Simulation summary

CsAg₂I₃ (space group Cmcm) / DFT-PBEsol / relative permittivity εr (electronic contribution, averaged over directions) 4.316 / isotropically averaged refractive index n(λ → ∞) 2.078
half-Heusler TiNiSi / DFT-PBE (remark: doubtful) / relative permittivity εr (electronic contribution, averaged over directions) 21.29 / isotropically averaged refractive index n(λ → ∞) 4.614
Na2TaNbO6 (space group P4/mmm) / DFT-PBEsol / relative permittivity εr (electronic contribution, averaged over directions) 5.696 / isotropically averaged refractive index n(λ → ∞) 2.387
SiGeO4 (space group P1) / r²SCAN+D3(BJ)-ATM / relative permittivity εr (electronic contribution, averaged over directions) 2.151 / isotropically averaged refractive index n(λ → ∞) 1.466
Cu₄OS (space group P4̄3m) / DFT-PBEsol (remark: doubtful) / relative permittivity εr (electronic contribution, averaged over directions) 9.306 / isotropically averaged refractive index n(λ → ∞) 3.051
paraelectric lithium metatantalate / DFT-PBEsol / relative permittivity εr (electronic contribution, averaged over directions) 5.475 / isotropically averaged refractive index n(λ → ∞) 2.340 / linear birefringence (e-ray index minus o-ray index) 0.106 [lab value: LiTaO3 (R3c): electronic permittivity = 4.5 (single crystal, in the basal plane, 300 K, infrared reflectivity fit), refractive index = 2.1834 (single crystal, at 600 nm), size of the birefringence = 0.006 (single crystal, at 589 nm)]
NaLi₂CuTiSe₄ (space group P4̄2m) / DFT-PBE / relative permittivity εr (electronic contribution, averaged over directions) 4.728 / isotropically averaged refractive index n(λ → ∞) 2.174
ThOSe (space group P4/nmm) / DFT-PBEsol (remark: doubtful) / relative permittivity εr (electronic contribution, averaged over directions) 8.656 / isotropically averaged refractive index n(λ → ∞) 2.942
Al₃PAsSb (space group P3m1) / DFT-PBEsol (remark: doubtful) / relative permittivity εr (electronic contribution, averaged over directions) 10.16 / isotropically averaged refractive index n(λ → ∞) 3.187
Zn4SeS3 (space group P-43m) / DFT-PBEsol / relative permittivity εr (electronic contribution, averaged over directions) 6.387 / isotropically averaged refractive index n(λ → ∞) 2.527 / linear birefringence (e-ray index minus o-ray index) 0.000
Al₂PAs (space group R3m) / revPBE / relative permittivity εr (electronic contribution, averaged over directions) 8.575
Cu3TaSe2S2 (space group Cmm2) / DFT-PBEsol / relative permittivity εr (electronic contribution, averaged over directions) 7.024 / isotropically averaged refractive index n(λ → ∞) 2.650